First-principles data

## Hf3MoSi2 (Cmmm)
r2SCAN meta-GGA results
cell volume per atom: 17.4 Å^3/atom